Computed values

1. ε-TiH2 (I4/mmm): r2SCAN width of the hyperbolic region 0.00 eV, mean interband ε″ (800–2500 nm) 35